Relaxed structures from a DFT study of Sn on Ge's site next to interstitial Li in Ge (Fd-3m); at the measured lattice

They can include metastable forms, forms that only their symmetry keeps from distorting, and reference structures, such as a clean host or a free molecule. Many lattices were held, and may come from another functional. Learned potentials proposed many of the starting structures, and made any amorphous part.

A supercell with the defect (63 Ge, 1 Li and 1 Sn atoms, charge +1), relaxed in r2SCAN:
65
Lattice="-11.3141 0.0001 0 -0.0001 11.3155 0 0 0 -11.3156" pbc="T T T"
Ge -10.585 0.712 -10.609
Ge -4.961 0.697 -10.603
Ge -7.808 3.524 -10.615
Ge -2.116 3.542 -10.606
Ge -10.609 6.363 -10.608
Ge -4.945 6.386 -10.61
Ge -7.783 9.19 -10.604
Ge -2.134 9.164 -10.614
Ge -6.391 2.124 -9.22
Ge -0.685 2.124 -9.218
Ge -9.195 4.955 -9.197
Ge -3.534 4.973 -9.218
Ge -6.366 7.783 -9.193
Ge -0.703 7.778 -9.196
Ge -9.189 10.607 -9.192
Ge -3.534 10.582 -9.22
Ge -2.035 0.619 -7.867
Ge -5.039 3.623 -7.866
Ge -7.786 0.712 -7.782
Ge -10.597 3.528 -7.787
Ge -7.794 6.377 -7.782
Ge -2.13 6.375 -7.787
Ge -10.595 9.179 -7.782
Ge -4.945 9.186 -7.782
Ge -9.191 2.123 -6.363
Sn -3.538 2.12 -6.418
Ge -6.391 4.979 -6.371
Ge -0.651 5.006 -6.404
Ge -9.19 7.783 -6.369
Ge -3.535 7.781 -6.363
Ge -6.413 10.56 -6.388
Ge -0.68 10.582 -6.371
Ge -10.605 0.701 -4.958
Ge -7.781 3.541 -4.957
Ge -4.956 6.367 -4.958
Ge -2.116 9.191 -4.957
Ge -5.055 0.601 -4.911
Ge -2.01 3.646 -4.932
Ge -10.587 6.385 -4.947
Ge -7.797 9.175 -4.941
Ge -6.406 2.119 -3.51
Li -3.534 2.113 -3.523
Ge -0.67 2.125 -3.518
Ge -9.192 4.95 -3.539
Ge -3.532 4.987 -3.519
Ge -6.364 7.777 -3.537
Ge -0.708 7.78 -3.539
Ge -9.195 10.609 -3.537
Ge -3.537 10.565 -3.509
Ge -7.794 0.694 -2.104
Ge -2.074 0.659 -2.069
Ge -10.597 3.543 -2.107
Ge -4.995 3.581 -2.071
Ge -7.789 6.371 -2.127
Ge -2.115 6.375 -2.108
Ge -10.6 9.183 -2.127
Ge -4.964 9.179 -2.104
Ge -9.196 2.118 -0.717
Ge -3.537 2.119 -0.68
Ge -6.403 4.987 -0.668
Ge -0.704 4.954 -0.705
Ge -9.193 7.779 -0.704
Ge -3.54 7.776 -0.717
Ge -6.37 10.603 -0.702
Ge -0.669 10.568 -0.667

A supercell with the defect (63 Ge, 1 Li and 1 Sn atoms, charge +1), relaxed in HSE06:
65
Lattice="-11.3141 0.0001 0 -0.0001 11.3155 0 0 0 -11.3156" pbc="T T T"
Ge -10.586 0.711 -10.608
Ge -4.962 0.695 -10.604
Ge -7.807 3.522 -10.614
Ge -2.117 3.54 -10.606
Ge -10.611 6.361 -10.608
Ge -4.945 6.386 -10.609
Ge -7.784 9.188 -10.605
Ge -2.135 9.165 -10.614
Ge -6.389 2.123 -9.219
Ge -0.686 2.124 -9.217
Ge -9.195 4.954 -9.198
Ge -3.533 4.971 -9.218
Ge -6.367 7.783 -9.193
Ge -0.704 7.777 -9.198
Ge -9.189 10.605 -9.192
Ge -3.535 10.583 -9.219
Ge -2.039 0.621 -7.864
Ge -5.036 3.619 -7.864
Ge -7.786 0.71 -7.781
Ge -10.597 3.526 -7.787
Ge -7.795 6.375 -7.783
Ge -2.131 6.374 -7.787
Ge -10.597 9.177 -7.782
Ge -4.947 9.186 -7.781
Ge -9.191 2.122 -6.363
Sn -3.536 2.122 -6.413
Ge -6.391 4.976 -6.372
Ge -0.648 5.009 -6.406
Ge -9.189 7.783 -6.37
Ge -3.535 7.78 -6.363
Ge -6.41 10.562 -6.386
Ge -0.681 10.581 -6.372
Ge -10.607 0.7 -4.959
Ge -7.781 3.539 -4.957
Ge -4.958 6.365 -4.959
Ge -2.118 9.191 -4.957
Ge -5.051 0.606 -4.908
Ge -2.009 3.649 -4.934
Ge -10.586 6.385 -4.945
Ge -7.797 9.175 -4.941
Ge -6.403 2.122 -3.51
Li -3.521 2.136 -3.514
Ge -0.671 2.125 -3.52
Ge -9.192 4.949 -3.54
Ge -3.533 4.987 -3.52
Ge -6.363 7.777 -3.538
Ge -0.709 7.78 -3.54
Ge -9.195 10.609 -3.538
Ge -3.536 10.569 -3.51
Ge -7.793 0.694 -2.106
Ge -2.075 0.66 -2.069
Ge -10.598 3.541 -2.107
Ge -4.997 3.582 -2.069
Ge -7.79 6.37 -2.128
Ge -2.116 6.374 -2.108
Ge -10.601 9.182 -2.128
Ge -4.963 9.179 -2.106
Ge -9.196 2.117 -0.718
Ge -3.538 2.119 -0.682
Ge -6.404 4.988 -0.667
Ge -0.705 4.952 -0.707
Ge -9.194 7.778 -0.706
Ge -3.54 7.776 -0.718
Ge -6.371 10.602 -0.703
Ge -0.669 10.568 -0.667

A supercell with the defect (63 Ge, 1 Li and 1 Sn atoms, charge +1), relaxed in PBEsol:
65
Lattice="-11.3141 0.0001 0 -0.0001 11.3155 0 0 0 -11.3156" pbc="T T T"
Ge -10.585 0.714 -10.607
Ge -4.96 0.697 -10.604
Ge -7.81 3.52 -10.614
Ge -2.116 3.541 -10.608
Ge -10.609 6.363 -10.607
Ge -4.943 6.386 -10.608
Ge -7.783 9.19 -10.604
Ge -2.138 9.162 -10.614
Ge -6.39 2.123 -9.22
Ge -0.686 2.127 -9.217
Ge -9.194 4.955 -9.197
Ge -3.53 4.972 -9.217
Ge -6.366 7.783 -9.193
Ge -0.702 7.778 -9.197
Ge -9.189 10.607 -9.192
Ge -3.534 10.583 -9.22
Ge -2.035 0.619 -7.866
Ge -5.038 3.623 -7.867
Ge -7.786 0.712 -7.781
Ge -10.596 3.527 -7.787
Ge -7.794 6.376 -7.782
Ge -2.131 6.376 -7.787
Ge -10.596 9.179 -7.782
Ge -4.945 9.186 -7.781
Ge -9.191 2.123 -6.362
Sn -3.538 2.12 -6.417
Ge -6.39 4.979 -6.371
Ge -0.645 5.012 -6.408
Ge -9.189 7.783 -6.37
Ge -3.534 7.781 -6.362
Ge -6.416 10.556 -6.388
Ge -0.679 10.583 -6.371
Ge -10.607 0.702 -4.957
Ge -7.78 3.541 -4.957
Ge -4.955 6.365 -4.957
Ge -2.117 9.192 -4.957
Ge -5.058 0.6 -4.913
Ge -2.009 3.649 -4.937
Ge -10.585 6.386 -4.944
Ge -7.799 9.173 -4.937
Ge -6.403 2.121 -3.511
Li -3.539 2.114 -3.523
Ge -0.675 2.125 -3.519
Ge -9.191 4.949 -3.539
Ge -3.532 4.983 -3.52
Ge -6.362 7.777 -3.537
Ge -0.709 7.781 -3.539
Ge -9.196 10.611 -3.537
Ge -3.536 10.569 -3.51
Ge -7.791 0.694 -2.106
Ge -2.072 0.658 -2.067
Ge -10.6 3.542 -2.108
Ge -4.999 3.584 -2.068
Ge -7.789 6.371 -2.127
Ge -2.116 6.372 -2.108
Ge -10.601 9.182 -2.127
Ge -4.964 9.181 -2.106
Ge -9.197 2.117 -0.721
Ge -3.538 2.12 -0.684
Ge -6.405 4.99 -0.663
Ge -0.703 4.954 -0.706
Ge -9.193 7.779 -0.704
Ge -3.541 7.775 -0.721
Ge -6.369 10.603 -0.702
Ge -0.667 10.566 -0.662

A supercell with the defect (63 Ge, 1 Li and 1 Sn atoms, charge +1), relaxed in RPBE:
65
Lattice="-11.3141 0.0001 0 -0.0001 11.3155 0 0 0 -11.3156" pbc="T T T"
Ge -10.584 0.715 -10.607
Ge -4.959 0.698 -10.605
Ge -7.811 3.519 -10.614
Ge -2.117 3.541 -10.61
Ge -10.609 6.363 -10.607
Ge -4.942 6.388 -10.607
Ge -7.782 9.19 -10.604
Ge -2.139 9.161 -10.614
Ge -6.389 2.122 -9.22
Ge -0.687 2.128 -9.218
Ge -9.194 4.955 -9.197
Ge -3.529 4.971 -9.218
Ge -6.365 7.783 -9.192
Ge -0.703 7.778 -9.197
Ge -9.188 10.607 -9.192
Ge -3.536 10.583 -9.22
Ge -2.034 0.618 -7.867
Ge -5.039 3.624 -7.868
Ge -7.785 0.712 -7.781
Ge -10.596 3.526 -7.787
Ge -7.793 6.376 -7.783
Ge -2.131 6.375 -7.787
Ge -10.596 9.179 -7.782
Ge -4.944 9.186 -7.781
Ge -9.191 2.123 -6.361
Sn -3.538 2.119 -6.417
Ge -6.39 4.979 -6.369
Ge -0.644 5.013 -6.409
Ge -9.189 7.783 -6.37
Ge -3.534 7.781 -6.361
Ge -6.418 10.554 -6.389
Ge -0.679 10.583 -6.369
Ge -10.608 0.703 -4.956
Ge -7.779 3.54 -4.957
Ge -4.954 6.365 -4.957
Ge -2.117 9.194 -4.957
Ge -5.058 0.599 -4.913
Ge -2.008 3.649 -4.938
Ge -10.585 6.387 -4.942
Ge -7.8 9.173 -4.936
Ge -6.401 2.123 -3.51
Li -3.539 2.114 -3.523
Ge -0.678 2.124 -3.519
Ge -9.191 4.948 -3.539
Ge -3.534 4.98 -3.519
Ge -6.361 7.776 -3.536
Ge -0.71 7.781 -3.539
Ge -9.196 10.612 -3.536
Ge -3.534 10.571 -3.51
Ge -7.79 0.694 -2.106
Ge -2.07 0.656 -2.065
Ge -10.601 3.542 -2.11
Ge -5 3.586 -2.067
Ge -7.789 6.371 -2.128
Ge -2.115 6.371 -2.11
Ge -10.601 9.183 -2.128
Ge -4.964 9.183 -2.106
Ge -9.197 2.117 -0.723
Ge -3.538 2.119 -0.688
Ge -6.408 4.991 -0.659
Ge -0.703 4.954 -0.706
Ge -9.193 7.779 -0.705
Ge -3.541 7.775 -0.723
Ge -6.369 10.604 -0.702
Ge -0.665 10.563 -0.658
